According to r2SCAN+rVV10 with HSE06 band edges, a germanium dopant on an antimony site in tellurantimony (Sb2Te3) (at the chemical-potential limit giving the lowest formation energy, Δμ(Ge) = 0 eV, Δμ(Sb) = -0.14 eV (elemental references)) (remark: an unsure finite-size correction; not checked against measurements) has an energy of formation for net charge -1 with the electron chemical potential at the VBM of 0.10 eV and a formation energy with the Fermi level at midgap of -0.12 eV.